Relaxed structures from a DFT study of TiBr4 adsorbed on Al-terminated Al3Ti(110) precovered with 17.1 Al per nm²

They can include metastable forms and reference structures, such as a clean host or a free molecule. Learned potentials proposed many of the starting structures, and made any amorphous part.

A slab (Al90Br4Ti19, net moment 0.4 μB), relaxed in rev-vdW-DF2 with the first 48 atoms held:
113
Lattice="10.842 0 0 -2.7105 12.9145 0 0 0 30" pbc="T T F"
Al 1.355 2.152 6
Al 4.066 2.152 6
Al 6.776 2.152 6
Al 9.487 2.152 6
Al -1.355 6.457 6
Al 1.355 6.457 6
Al 4.066 6.457 6
Al 6.776 6.457 6
Al -1.355 10.762 6
Al 1.355 10.762 6
Al 4.066 10.762 6
Al 6.776 10.762 6
Al 0 0 7.355
Ti 2.711 0 7.355
Al 5.421 0 7.355
Ti 8.132 0 7.355
Ti 0 4.305 7.355
Al 2.71 4.305 7.355
Ti 5.421 4.305 7.355
Al 8.132 4.305 7.355
Al 0 8.61 7.355
Ti 2.711 8.61 7.355
Al 5.421 8.61 7.355
Ti 8.131 8.61 7.355
Al 1.355 2.152 8.71
Al 4.066 2.152 8.71
Al 6.776 2.152 8.71
Al 9.487 2.152 8.71
Al -1.355 6.457 8.71
Al 1.355 6.457 8.71
Al 4.066 6.457 8.71
Al 6.776 6.457 8.71
Al -1.355 10.762 8.71
Al 1.355 10.762 8.71
Al 4.066 10.762 8.71
Al 6.776 10.762 8.71
Ti 0 0 10.066
Al 2.711 0 10.066
Ti 5.421 0 10.066
Al 8.132 0 10.066
Al 0 4.305 10.066
Ti 2.71 4.305 10.066
Al 5.421 4.305 10.066
Ti 8.132 4.305 10.066
Ti 0 8.61 10.066
Al 2.711 8.61 10.066
Ti 5.421 8.61 10.066
Al 8.131 8.61 10.066
Al 1.356 2.155 11.409
Al 4.066 2.152 11.414
Al 6.777 2.153 11.41
Al 9.486 2.154 11.41
Al -1.355 6.459 11.408
Al 1.354 6.459 11.408
Al 4.066 6.459 11.41
Al 6.774 6.459 11.409
Al -1.355 10.762 11.412
Al 1.355 10.76 11.41
Al 4.065 10.762 11.411
Al 6.776 10.762 11.409
Ti 2.713 -0.001 12.718
Ti 8.132 0.002 12.713
Ti 0 4.309 12.71
Ti 5.419 4.312 12.717
Ti 2.71 8.61 12.715
Ti 8.131 8.611 12.71
Al 0.001 0.005 12.857
Al 5.423 -0.001 12.858
Al 2.708 4.317 12.857
Al 8.131 4.317 12.857
Al -0.001 8.613 12.865
Al 5.421 8.616 12.864
Al 1.357 2.168 14.131
Al 4.066 2.16 14.123
Al 6.777 2.162 14.122
Al 9.487 2.165 14.13
Al -1.353 6.47 14.132
Al 1.353 6.47 14.131
Al 4.065 6.468 14.141
Al 6.777 6.469 14.132
Al -1.355 10.768 14.13
Al 1.354 10.77 14.132
Al 4.063 10.776 14.135
Al 6.775 10.769 14.132
Al 2.703 0.019 15.535
Al 8.12 0.027 15.517
Al 0.008 4.326 15.516
Al 5.432 4.339 15.533
Al 2.705 8.64 15.528
Al 8.13 8.629 15.511
Al 10.832 0.032 15.726
Al 5.404 0.07 15.742
Al 2.714 4.342 15.732
Al 8.143 4.331 15.738
Al 0.004 8.665 15.774
Al 5.414 8.654 15.758
Al 1.366 2.18 16.965
Al 4.074 2.25 16.988
Al 6.805 2.168 16.97
Al 9.502 2.193 16.963
Al -1.35 6.492 16.971
Al 1.355 6.493 16.971
Al 4.069 6.5 16.983
Al 6.777 6.492 16.971
Al -1.379 10.795 16.957
Al 1.343 10.849 17.01
Al 4.049 10.829 16.984
Al 6.764 10.804 16.976
Br 6.993 0.338 19.696
Br 0.64 12.269 19.832
Br 4.321 3.066 19.95
Ti 4.926 0.888 20.752
Br 5.037 0.768 23.09

A slab (Al90Br4Ti19, net moment 0.4 μB), relaxed in rev-vdW-DF2 with the first 48 atoms held:
113
Lattice="10.842 0 0 -2.7105 12.9145 0 0 0 30" pbc="T T F"
Al 1.355 2.152 6
Al 4.066 2.152 6
Al 6.776 2.152 6
Al 9.487 2.152 6
Al -1.355 6.457 6
Al 1.355 6.457 6
Al 4.066 6.457 6
Al 6.776 6.457 6
Al -1.355 10.762 6
Al 1.355 10.762 6
Al 4.066 10.762 6
Al 6.776 10.762 6
Al 0 0 7.355
Ti 2.711 0 7.355
Al 5.421 0 7.355
Ti 8.132 0 7.355
Ti 0 4.305 7.355
Al 2.71 4.305 7.355
Ti 5.421 4.305 7.355
Al 8.132 4.305 7.355
Al 0 8.61 7.355
Ti 2.711 8.61 7.355
Al 5.421 8.61 7.355
Ti 8.131 8.61 7.355
Al 1.355 2.152 8.71
Al 4.066 2.152 8.71
Al 6.776 2.152 8.71
Al 9.487 2.152 8.71
Al -1.355 6.457 8.71
Al 1.355 6.457 8.71
Al 4.066 6.457 8.71
Al 6.776 6.457 8.71
Al -1.355 10.762 8.71
Al 1.355 10.762 8.71
Al 4.066 10.762 8.71
Al 6.776 10.762 8.71
Ti 0 0 10.066
Al 2.711 0 10.066
Ti 5.421 0 10.066
Al 8.132 0 10.066
Al 0 4.305 10.066
Ti 2.71 4.305 10.066
Al 5.421 4.305 10.066
Ti 8.132 4.305 10.066
Ti 0 8.61 10.066
Al 2.711 8.61 10.066
Ti 5.421 8.61 10.066
Al 8.131 8.61 10.066
Al 1.356 2.153 11.409
Al 4.065 2.154 11.41
Al 6.777 2.155 11.409
Al 9.487 2.152 11.414
Al -1.355 6.459 11.41
Al 1.353 6.459 11.409
Al 4.066 6.459 11.408
Al 6.775 6.459 11.408
Al -1.357 10.762 11.411
Al 1.355 10.762 11.409
Al 4.066 10.762 11.412
Al 6.776 10.76 11.41
Ti 2.711 0.002 12.713
Ti 8.134 -0.001 12.718
Ti -0.002 4.312 12.717
Ti 5.421 4.309 12.71
Ti 2.71 8.611 12.71
Ti 8.131 8.61 12.715
Al 0.003 -0.001 12.858
Al 5.422 0.006 12.857
Al 2.71 4.317 12.856
Al 8.129 4.318 12.857
Al 0 8.616 12.864
Al 5.42 8.614 12.865
Al 1.356 2.162 14.122
Al 4.066 2.166 14.129
Al 6.778 2.168 14.131
Al 9.486 2.161 14.122
Al -1.356 6.469 14.141
Al 1.356 6.469 14.132
Al 4.067 6.471 14.132
Al 6.774 6.471 14.13
Al -1.358 10.776 14.135
Al 1.354 10.769 14.132
Al 4.066 10.768 14.13
Al 6.775 10.77 14.132
Al 2.698 0.028 15.517
Al 8.123 0.021 15.536
Al 0.011 4.341 15.534
Al 5.429 4.327 15.515
Al 2.709 8.63 15.511
Al 8.126 8.641 15.528
Al 5.41 0.034 15.725
Al 10.824 0.072 15.743
Al 2.722 4.333 15.737
Al 8.135 4.343 15.732
Al -0.008 8.656 15.758
Al 5.425 8.667 15.775
Al 1.384 2.171 16.97
Al 4.08 2.195 16.963
Al 6.787 2.182 16.964
Al 9.494 2.253 16.989
Al -1.352 6.502 16.983
Al 1.356 6.494 16.971
Al 4.071 6.493 16.972
Al 6.776 6.494 16.971
Al -1.373 10.831 16.984
Al 1.343 10.806 16.976
Al 4.041 10.797 16.957
Al 6.764 10.851 17.01
Br 1.569 0.34 19.695
Br 6.063 12.248 19.841
Br 9.726 3.051 19.94
Ti 10.343 0.879 20.755
Br 10.458 0.772 23.093

A slab (Al90Br4Ti19, net moment 0.4 μB), relaxed in rev-vdW-DF2 with the first 48 atoms held:
113
Lattice="10.842 0 0 -2.7105 12.9145 0 0 0 30" pbc="T T F"
Al 1.355 2.152 6
Al 4.066 2.152 6
Al 6.776 2.152 6
Al 9.487 2.152 6
Al -1.355 6.457 6
Al 1.355 6.457 6
Al 4.066 6.457 6
Al 6.776 6.457 6
Al -1.355 10.762 6
Al 1.355 10.762 6
Al 4.066 10.762 6
Al 6.776 10.762 6
Al 0 0 7.355
Ti 2.711 0 7.355
Al 5.421 0 7.355
Ti 8.132 0 7.355
Ti 0 4.305 7.355
Al 2.71 4.305 7.355
Ti 5.421 4.305 7.355
Al 8.132 4.305 7.355
Al 0 8.61 7.355
Ti 2.711 8.61 7.355
Al 5.421 8.61 7.355
Ti 8.131 8.61 7.355
Al 1.355 2.152 8.71
Al 4.066 2.152 8.71
Al 6.776 2.152 8.71
Al 9.487 2.152 8.71
Al -1.355 6.457 8.71
Al 1.355 6.457 8.71
Al 4.066 6.457 8.71
Al 6.776 6.457 8.71
Al -1.355 10.762 8.71
Al 1.355 10.762 8.71
Al 4.066 10.762 8.71
Al 6.776 10.762 8.71
Ti 0 0 10.066
Al 2.711 0 10.066
Ti 5.421 0 10.066
Al 8.132 0 10.066
Al 0 4.305 10.066
Ti 2.71 4.305 10.066
Al 5.421 4.305 10.066
Ti 8.132 4.305 10.066
Ti 0 8.61 10.066
Al 2.711 8.61 10.066
Ti 5.421 8.61 10.066
Al 8.131 8.61 10.066
Al 6.774 2.15 11.41
Al 1.357 2.152 11.406
Al 4.066 2.151 11.413
Al 9.487 2.151 11.408
Al -1.356 6.459 11.406
Al 1.356 6.458 11.408
Al 4.066 6.458 11.413
Al 6.775 6.459 11.411
Al -1.354 10.763 11.41
Al 1.357 10.762 11.41
Al 4.066 10.762 11.409
Al 6.777 10.762 11.407
Ti 0 4.306 12.704
Ti 5.417 4.305 12.732
Ti 2.713 8.613 12.721
Ti 8.132 8.613 12.711
Ti 0.004 12.912 12.72
Ti 5.422 12.911 12.713
Al 8.129 4.305 12.849
Al 0.002 0 12.855
Al 2.706 4.306 12.858
Al 0.002 8.611 12.856
Al 5.422 8.616 12.861
Al 2.713 12.907 12.863
Al 6.775 2.142 14.129
Al 9.489 2.148 14.121
Al 1.357 2.159 14.12
Al 4.066 2.152 14.126
Al -1.353 6.462 14.121
Al 1.357 6.452 14.121
Al 4.066 6.459 14.128
Al 6.774 6.466 14.13
Al -1.353 10.765 14.135
Al 1.359 10.766 14.141
Al 4.068 10.761 14.137
Al 6.777 10.757 14.132
Al 2.715 0.004 15.54
Al 0.015 4.306 15.504
Al 2.715 8.615 15.541
Al 8.128 8.614 15.518
Al 5.417 12.904 15.52
Al 5.427 4.305 15.563
Al 8.151 4.304 15.685
Al -0.001 8.623 15.725
Al 8.129 12.904 15.723
Al 5.423 0.02 15.775
Al 2.72 4.309 15.751
Al 5.421 8.589 15.772
Al 9.494 2.144 16.945
Al 1.346 2.155 16.936
Al 1.348 6.463 16.934
Al 4.069 2.161 17.007
Al 6.794 2.174 16.972
Al 6.794 6.436 16.97
Al -1.347 6.463 16.95
Al 4.07 6.451 17.012
Al -1.357 10.764 16.971
Al 1.356 10.768 16.982
Al 4.067 10.766 16.976
Al 6.776 10.754 16.977
Br 7.062 4.282 19.622
Br 3.849 2.321 19.954
Br 3.824 6.206 19.974
Ti 4.983 4.268 20.787
Br 5.229 4.256 23.12

A slab (Al90Br4Ti19, net moment 0.4 μB), relaxed in rev-vdW-DF2 with the first 48 atoms held:
113
Lattice="10.842 0 0 -2.7105 12.9145 0 0 0 30" pbc="T T F"
Al 1.355 2.152 6
Al 4.066 2.152 6
Al 6.776 2.152 6
Al 9.487 2.152 6
Al -1.355 6.457 6
Al 1.355 6.457 6
Al 4.066 6.457 6
Al 6.776 6.457 6
Al -1.355 10.762 6
Al 1.355 10.762 6
Al 4.066 10.762 6
Al 6.776 10.762 6
Al 0 0 7.355
Ti 2.711 0 7.355
Al 5.421 0 7.355
Ti 8.132 0 7.355
Ti 0 4.305 7.355
Al 2.71 4.305 7.355
Ti 5.421 4.305 7.355
Al 8.132 4.305 7.355
Al 0 8.61 7.355
Ti 2.711 8.61 7.355
Al 5.421 8.61 7.355
Ti 8.131 8.61 7.355
Al 1.355 2.152 8.71
Al 4.066 2.152 8.71
Al 6.776 2.152 8.71
Al 9.487 2.152 8.71
Al -1.355 6.457 8.71
Al 1.355 6.457 8.71
Al 4.066 6.457 8.71
Al 6.776 6.457 8.71
Al -1.355 10.762 8.71
Al 1.355 10.762 8.71
Al 4.066 10.762 8.71
Al 6.776 10.762 8.71
Ti 0 0 10.066
Al 2.711 0 10.066
Ti 5.421 0 10.066
Al 8.132 0 10.066
Al 0 4.305 10.066
Ti 2.71 4.305 10.066
Al 5.421 4.305 10.066
Ti 8.132 4.305 10.066
Ti 0 8.61 10.066
Al 2.711 8.61 10.066
Ti 5.421 8.61 10.066
Al 8.131 8.61 10.066
Al 1.355 2.153 11.407
Al 4.065 2.153 11.409
Al 6.775 2.152 11.41
Al 9.486 2.152 11.41
Al -1.355 6.456 11.406
Al 1.357 6.455 11.411
Al 4.065 6.456 11.412
Al 6.775 6.457 11.408
Al -1.355 10.763 11.408
Al 1.357 10.765 11.41
Al 4.066 10.763 11.413
Al 6.775 10.762 11.406
Ti 2.71 0.003 12.713
Ti 8.128 0.003 12.72
Ti -0.001 4.302 12.711
Ti 5.418 4.302 12.721
Ti 2.715 8.61 12.732
Ti 8.132 8.609 12.704
Al 0.003 8.61 12.85
Al 5.418 0.007 12.863
Al 10.84 -0.001 12.855
Al 2.709 4.298 12.861
Al 8.129 4.303 12.856
Al 5.425 8.609 12.858
Al 6.772 2.148 14.14
Al 9.484 2.149 14.135
Al 1.355 2.157 14.132
Al 4.064 2.153 14.137
Al 1.357 6.448 14.129
Al 4.066 6.455 14.128
Al 6.774 6.462 14.121
Al 9.485 6.452 14.121
Al -1.358 10.766 14.122
Al 1.356 10.772 14.129
Al 4.065 10.763 14.126
Al 6.774 10.755 14.12
Al 2.715 0.009 15.52
Al 0.004 4.3 15.518
Al 5.416 4.298 15.541
Al 8.117 8.607 15.504
Al 5.417 12.909 15.54
Al 2.704 8.608 15.563
Al 0.003 0.008 15.723
Al 8.132 4.29 15.724
Al -0.019 8.61 15.685
Al 2.71 4.324 15.772
Al 5.412 8.604 15.751
Al 2.709 12.893 15.775
Al 6.784 6.45 16.934
Al -1.363 10.769 16.945
Al 6.785 10.757 16.936
Al 4.065 2.147 16.976
Al 6.776 2.145 16.981
Al 9.488 2.149 16.971
Al 1.356 2.159 16.977
Al 9.478 6.449 16.95
Al 1.338 6.477 16.97
Al 4.061 6.462 17.012
Al 1.337 10.739 16.972
Al 4.063 10.751 17.006
Br 1.072 8.624 19.622
Br 4.307 6.697 19.972
Br 4.286 10.583 19.956
Ti 3.151 8.636 20.788
Br 2.905 8.647 23.121

A slab (Al90Br4Ti19, net moment 0.4 μB), relaxed in rev-vdW-DF2 with the first 48 atoms held:
113
Lattice="10.842 0 0 -2.7105 12.9145 0 0 0 30" pbc="T T F"
Al 1.355 2.152 6
Al 4.066 2.152 6
Al 6.776 2.152 6
Al 9.487 2.152 6
Al -1.355 6.457 6
Al 1.355 6.457 6
Al 4.066 6.457 6
Al 6.776 6.457 6
Al -1.355 10.762 6
Al 1.355 10.762 6
Al 4.066 10.762 6
Al 6.776 10.762 6
Al 0 0 7.355
Ti 2.711 0 7.355
Al 5.421 0 7.355
Ti 8.132 0 7.355
Ti 0 4.305 7.355
Al 2.71 4.305 7.355
Ti 5.421 4.305 7.355
Al 8.132 4.305 7.355
Al 0 8.61 7.355
Ti 2.711 8.61 7.355
Al 5.421 8.61 7.355
Ti 8.131 8.61 7.355
Al 1.355 2.152 8.71
Al 4.066 2.152 8.71
Al 6.776 2.152 8.71
Al 9.487 2.152 8.71
Al -1.355 6.457 8.71
Al 1.355 6.457 8.71
Al 4.066 6.457 8.71
Al 6.776 6.457 8.71
Al -1.355 10.762 8.71
Al 1.355 10.762 8.71
Al 4.066 10.762 8.71
Al 6.776 10.762 8.71
Ti 0 0 10.066
Al 2.711 0 10.066
Ti 5.421 0 10.066
Al 8.132 0 10.066
Al 0 4.305 10.066
Ti 2.71 4.305 10.066
Al 5.421 4.305 10.066
Ti 8.132 4.305 10.066
Ti 0 8.61 10.066
Al 2.711 8.61 10.066
Ti 5.421 8.61 10.066
Al 8.131 8.61 10.066
Al 1.355 2.152 11.409
Al 4.066 2.153 11.412
Al 6.776 2.151 11.41
Al 9.485 2.152 11.411
Al -1.355 6.458 11.41
Al 1.354 6.459 11.41
Al 4.067 6.46 11.409
Al 6.776 6.457 11.413
Al -1.357 10.764 11.409
Al 1.355 10.764 11.408
Al 4.064 10.764 11.408
Al 6.777 10.764 11.41
Ti 2.71 0.002 12.71
Ti 8.131 0.001 12.715
Ti 0 4.307 12.713
Ti 5.423 4.304 12.717
Ti 2.71 8.614 12.71
Ti 8.13 8.617 12.717
Al 0 0.006 12.864
Al 5.42 0.004 12.865
Al 2.712 4.311 12.858
Al 8.133 4.304 12.858
Al -0.001 8.622 12.857
Al 5.418 8.622 12.856
Al 1.354 2.16 14.133
Al 4.066 2.158 14.131
Al 6.775 2.16 14.132
Al 9.483 2.166 14.135
Al -1.355 6.467 14.122
Al 1.355 6.47 14.13
Al 4.067 6.473 14.131
Al 6.776 6.465 14.122
Al -1.355 10.774 14.132
Al 1.357 10.775 14.132
Al 4.063 10.775 14.13
Al 6.776 10.773 14.141
Al 2.709 0.019 15.511
Al 8.126 0.031 15.528
Al -0.012 4.332 15.517
Al 5.414 4.325 15.534
Al 2.718 8.631 15.515
Al 8.143 8.645 15.533
Al 2.701 4.337 15.727
Al 8.114 4.376 15.743
Al 0.011 8.636 15.738
Al 5.423 8.648 15.73
Al -0.007 0.045 15.758
Al 5.424 0.054 15.773
Al 1.343 2.195 16.977
Al 4.043 2.185 16.958
Al 6.764 2.239 17.007
Al 9.469 2.22 16.984
Al -1.327 6.472 16.972
Al 1.37 6.498 16.963
Al 4.077 6.486 16.965
Al 6.784 6.558 16.987
Al -1.355 10.796 16.971
Al 1.36 10.796 16.972
Al 4.065 10.798 16.971
Al 6.779 10.805 16.983
Br 9.69 4.681 19.712
Br 6.033 3.726 19.826
Br 7.031 7.427 19.933
Ti 7.617 5.248 20.748
Br 7.707 5.141 23.087
